formula & symmetry & case & method & remark & result \\
\hline
adsorbed HCl on clean GaAs(110) & - & coverage 0.74 per nm², reacted: split into Cl (on Ga) and H (on As), 1 Cl-H bond opened & rev-vdW-DF2//r2SCAN+rVV10 & the same calculation in r2SCAN+rVV10 missed its lab check; other products may be lower & reactive chemisorption energy, gas-phase reference (negative = exothermic) -0.93 eV \\
Co/Si-terminated CoSi2(110) with adsorbed SiCl3CH2CHCH2 & - & - & rev-vdW-DF2 & - & ΔZPE of adsorption 0.03 eV; Bader charge on the adsorbate (net) -1.21 e; ΔΦ_ads at an area of 1.21 nm² per adsorbate -0.33 eV; highest harmonic wavenumber of the adsorbate 2953 cm⁻¹ \\
reaction Rh(Me-amd)(CO)2(g) + 2 NH3(g) → Rh(s) + 4 HCN(g) + 2 CO(g) + 11/2 H2(g) & - & Me-amd: N,N'-dimethylacetamidinate & RPBE//rev-vdW-DF2 & this method missed its lab check, putting depositions too far uphill & ΔE_rxn (electronic) 8.42 eV; Δ_rG at 200 °C, p_i = 1 bar for every gas 1.47 eV; Δ_rG at 300 °C, p_i = 1 bar for every gas 0.33 eV; Δ_rG at 400 °C, p_i = 1 bar for every gas -0.82 eV \\
gaseous BCl(OH)⁺ & - & singlet, cation of: chloro(hydroxo)boron & ωB97X-D3(BJ) & - & B–Cl distance 1.622 Å; B–O distance 1.247 Å; ∠Cl–B–O 176 degrees \\
amorphous InGaZnO4 (cooled at 270 K/ps) & - & 96 O atoms, defect-free, quenched sample 5 & r2SCAN with semicore states & such values missed their lab check; a learned potential made the glass & all-site mean magnitude of C_Q (e²qQ/h) for ¹⁷O 3.56 MHz; mean absolute ¹⁷O C_Q of the 51 OM3 sites (M = metal) 4.66 MHz; mean absolute ¹⁷O C_Q of the 44 OM4 sites (M = metal) 2.28 MHz \\
BCl3 adsorbed on bare monoclinic ZrO2(-111) & - & coverage 0.75 per nm², intact & RPA+rSE@PBEsol//r2SCAN+rVV10 & not checked against measurements & adsorption energy, defined as E(adsorbate/surface) − E(surface) − E(free adsorbate) -2.73 eV \\
a single Zn adatom on graphene & - & - & PBEsol & the same calculation in r2SCAN+rVV10 missed its lab check on metal adatoms & ΔE_ads from the free atom (negative = exothermic) -0.049 eV \\
pre-reaction complex of the gas-phase reaction WCl5 + HOSiH2OSiH2OH → W(OSiH2OSiH2OH)Cl4 + HCl & - & doublet; second reactant: a molecular model of a pair of neighbouring silanols; surface modeled: silica & ωB97X-D3(BJ) & - & H–Cl separation for the bond created by the reaction 2.82 Å; H-Cl MBO (bond formed on reaction) 0.00 \\
S_Al substitutional defect at the Σ3 (112)[1-10] symmetric tilt GB in Al3Sc (L1_2) & - & substitutional at an Al site 0.4 Å from the GB plane, one solute per 1.64 nm² & r2SCAN & not checked against measurements & E_seg relative to a substitutional site in bulk Al3Sc (negative if bound) -1.53 eV \\
gaseous GeCl2Br & - & name: bromodichlorogermyl radical & r2SCAN-D4//ωB97X-D3(BJ) & not checked against measurements & vertical IE 9.42 eV; adiabatic ionization potential 8.45 eV; electron affinity at the fixed neutral geometry 2.82 eV; adiabatic electron affinity EA_ad 3.71 eV; anion VDE 4.24 eV \\
Co_6 on fully CH3-terminated Si(111) (one CH3 on each top Si atom) & - & lowest-energy geometry found, no chemical reaction with the support & rev-vdW-DF2 & the same calculation in r2SCAN+rVV10 missed its lab check; a larger cell may hold a lower, longer shape; rests on an intact structure that is metastable against reacting with the surface & formation energy per atom relative to the bulk metal 2.29 eV; mean adsorption energy per atom relative to free atoms (positive = exothermic) 2.88 eV; fragmentation energy, N → 4 + 2 atoms, both fragments adsorbed -4.64 eV; fragmentation energy, N → 3 + 3 atoms, both fragments adsorbed -5.17 eV \\
OSG (SiCOH) with a Si-CH2-Si to Si-O-Si ratio of 1:3 (Si32C16O48H32 cell) & - & reaction Si-O + HCl → Si-Cl + H-O of one molecule with one Si-O bond, at one 1.63 Å bond picked for a low transition state, with the attacked Si bonded to 3 O and 1 C, and the leaving O to 2 Si at an angle of 130° to the bond, before the molecule comes & r2SCAN+rVV10 & the glass is a bond-switching model & Bader charge on the attacked Si atom 3.15 e; net Bader charge on the departing O -1.63 e \\
non-crystalline SiOₓ of composition x = 1.5 (Si44O66 cell) & - & reaction Si-O + H2O → Si-OH + H-O of one molecule with one Si-O bond, at one 1.65 Å bond picked for a low transition state, with the attacked Si bonded to 3 O and 1 Si, and the leaving O to 2 Si at an angle of 121° to the bond, with the molecule beside it, before it reacts & r2SCAN+rVV10 & the glass is a bond-switching model & Bader charge on the attacked Si atom 2.35 e; net Bader charge on the departing O -1.64 e; net Bader charge on the reacting molecule's O -1.24 e; partial charge (Bader) on the transferred H 0.63 e \\
MgO(100) (clean surface) & - & etch step *OH + *OH → *O + H2O(g) (H2O forming from OH and a neighbouring OH; once the site has reacted with 2 HCl), 1.41 nm² surface cell & HSE06-D3(BJ)//r2SCAN+rVV10 & not checked against measurements; a higher saddle may lie on the way; the initial surface may have a lower form; the saddle covers only a later part of the step; the saddle covers only part of the step & reverse barrier from the adsorbed products 0.34 eV \\
copper & Fm-3m & (11 9 -1) surface plane, stepped surface with (110) terraces, unreconstructed & PBEsol & not checked against measurements & surface energy γ 1.94 J/m2 \\
GaF3(01-12) with an extra GaF3 formula unit & - & reaction Ga* + 3 F* + Sn(acac)2(g) → GaF2(acac)(g) + SnF(acac)(g) at the added Ga atom (originally bonded to 6 F), 2.01 nm² surface cell & ωB97M-V//r2SCAN+rVV10 & r2SCAN+rVV10 missed its lab check on which materials etch & ΔE_overall per atom removed 1.54 eV \\
the reaction CH3NH* → CH2NH* + H* on Si-terminated IrSi(011) (axes b < a < c) & - & - & r2SCAN+rVV10//rev-vdW-DF2 & not checked against measurements & reaction energy E_rxn, non-interacting separate adsorbates 0.29 eV \\
SiI3N(CH3)2(ads) → N(CH3)2(ads) + SiI3(ads) on Mo3Si(110) with Si termination & - & - & r2SCAN+rVV10//rev-vdW-DF2 & not checked against measurements; an adsorbate has partly split & reaction energy E_rxn, non-interacting separate adsorbates -1.19 eV \\
(Ca, Zr)-codoped w-AlN with Ca on 8.33% and Zr on 8.33% of cation sites & - & zero pressure, one Al40Ca4Zr4N48 SQS & r2SCAN+rVV10 & this method missed its lab check & thickness-extensional coupling factor squared, k_t² 9.5 % \\
the gas-phase ligand exchange GeH4 + Zn(C2H5)2 → GeH3CH2CH3 + ZnH(C2H5) & - & - & ωB97X-D3(BJ) & - & bond length r(Ge–H) (reactant 1, reacting bond) 1.53 Å; BO_Mayer(Ge–H) of the reacting bond in reactant 1 0.96; atomic charge of Ge in the first reactant from Hirshfeld population analysis 0.24 e; R_Zn–C (reacting bond in reactant 2) 1.96 Å; Mayer's bond order for the reacting zinc-carbon bond in the second-listed reactant 0.97; q_Hirshfeld(Zn) in reactant 2 0.48 e \\
bare m-HfO2(-111) surface & - & Si atom (in Cl3Si; bonded to 3 Cl, and to O of the surface) of reacted SiCl4 (split into Cl3Si (on Hf and O) and Cl (on Hf)), surface concentration Γ = 0.76 nm⁻² & r2SCAN ΔSCF on r2SCAN+rVV10 geometries & its lab check passed, but had no case like this; other products may be lower & Si 2p3/2 binding energy (referenced to the vacuum level of the adsorbate-free surface, calibrated to one measured line) 109.03 eV \\
In2O3 (amorphous) & - & O atom (bonded to 3 In; 3.03 Å from the defect) at an O vacancy (charge +2; the missing O was bonded to 3 In; nearest metals In at 2.2 Å, In at 2.4 Å, In at 2.6 Å, In at 3.2 Å and In at 3.6 Å) & r2SCAN & not checked against measurements; a learned potential made the glass; without the cell's charged background, about 0.2 eV higher per unit of positive charge; with the core hole its sign may differ & initial-state O 1s core-level binding energy shift relative to the O average in the defect-free film -0.27 eV; initial-state ΔBE(O 1s) vs. the same atom without the defect -0.16 eV \\
RuO4(g) = Ru(s) + 2 O2(g) & - & - & RPBE//rev-vdW-DF2 & this method missed its lab check, putting depositions too far uphill & ΔE_rxn (electronic) 3.46 eV; Δ_rG at 200 °C, p_i = 1 bar for every gas 2.68 eV; Δ_rG at 300 °C, p_i = 1 bar for every gas 2.52 eV; Δ_rG at 400 °C, p_i = 1 bar for every gas 2.37 eV \\
(100)-oriented Si0.5Ge0.5 with a 2×1 surface whose dimer atoms each carry one H & - & etch step (*Si)SiF3 + HF(g) → *SiH + SiF4(g) (HF breaking the last Si-Si back bond; once the site has reacted with 2 HF), at the Si initially coordinated to three F (1.58, 1.59, 1.59 Å) and one Si (2.33 Å), cleavage of its 2.33 Å bond, 1.22 nm² surface cell & HSE06-D3(BJ)//r2SCAN+rVV10 & not checked against measurements; may include the relief of strain in an etched pit; one random arrangement of the alloy & net energy change from isolated reactants to isolated products -1.21 eV; energy of the adsorbed products relative to the separated reactants -1.54 eV; desorption energy E_des of the volatile product 0.33 eV \\